Calculated properties

With DFT (r2SCAN), we obtain for substitutional Bi on the P site at the In-core 90° Shockley partial in InP (F-43m) (Burgers vector 1/6⟨112⟩, line along ⟨110⟩, glide plane (111), core structure: glide set, with the double-period reconstruction, one defect per 16.7 Å of line) a nearest-neighbour distance of Bi in the bulk, charge state 0 of 2.80 Å, a Löwdin charge of Bi in the bulk, charge state 0 of -0.04 e and a bulk defect relaxation volume (q = 0) of 20.3 Å3.